compound & space group & case & theory & result \\
\hline
Ti6ON5 & C2/m & - & r2SCAN & volume 10 Å³/atom \\
chalcopyrite ZnGeP2 & I-42d & temperature: 300, mass of: Zn, mass: 9.0 & Boltzmann equation in r2SCAN, with Zn's mass set to 9 & share of the lattice thermal conductivity that is tunnelling between modes at 300 K by the Boltzmann equation in r2SCAN, with one element's mass changed 0.32 %; share of the heat-carrying phonons' scattering that is by four-phonon collisions at 300 K by the Boltzmann equation in r2SCAN, with one element's mass changed 6.0 %; free path beyond which half of the heat is carried at 300 K by the Boltzmann equation in r2SCAN, with one element's mass changed 466.2 nm; lattice thermal conductivity along a at 300 K by the Boltzmann equation in r2SCAN, with one element's mass changed 50.53 W/(m K); lattice thermal conductivity along b at 300 K by the Boltzmann equation in r2SCAN, with one element's mass changed 50.53 W/(m K); lattice thermal conductivity along c at 300 K by the Boltzmann equation in r2SCAN, with one element's mass changed 50.97 W/(m K) \\
KAu3Sn3 & Pmmn & - & r2SCAN & density 9.62 g/cm³; energy above competing phases -9 meV/atom; cohesive energy 3.26 eV/atom; states at Fermi level 0.35 per eV per atom \\
CaAs2O6 & P-31m & - & r2SCAN & mean linear thermal expansion at 300 K in the full quasi-harmonic approximation by r2SCAN 6.5 10⁻⁶/K; share of the positive part of the expansion at 300 K that modes with a negative Grüneisen parameter cancel, by r2SCAN 1 %; lowest thermal expansion in any direction at 300 K by r2SCAN 5.4 10⁻⁶/K; highest thermal expansion in any direction at 300 K by r2SCAN 8.1 10⁻⁶/K \\
WTeSe & P-3m1 & - & Boltzmann equation in r2SCAN+rVV10 & share of the lattice thermal conductivity that is tunnelling between modes at 300 K by the Boltzmann equation in r2SCAN 0.11 %; ratio of the best direction's lattice thermal conductivity to the worst's at 300 K by the Boltzmann equation in r2SCAN 30.62; lattice thermal conductivity in its worst direction at 300 K by the Boltzmann equation in r2SCAN 1.05 W/(m K); mean width of the phonons, as a share of their frequency, at 300 K by the Boltzmann equation in r2SCAN 0.31 %; mean lattice thermal conductivity at 300 K by the Boltzmann equation in r2SCAN 21.76 W/(m K) \\
Ba4Nb2O9 & P-6 & - & r2SCAN & density 5.61 g/cm³; cohesive energy 6.24 eV/atom \\
Fe4Ni5 & I4/mmm & j: 0.1, double counting: fixed, bands: r2scan, kelvin: 600, wavelength: 5000 & r2SCAN+DMFT at 600 K with J = 0.1 eV and a fixed double counting, paramagnetic, from the conductivity under 0.5 eV & plasma energy of the conductivity under 0.5 eV by DMFT 6.08 eV \\
cubic perovskite strontium manganite & - & - & r2SCAN+U & free path beyond which half of the heat is carried at 300 K by the Boltzmann equation in r2SCAN+U 4.2 nm; share of the heat-carrying phonons' scattering that is by four-phonon collisions at 300 K by the Boltzmann equation in r2SCAN+U 13.3 %; rise in the lattice thermal conductivity in r2SCAN+U at 300 K with one isotope of each element 0.13 % \\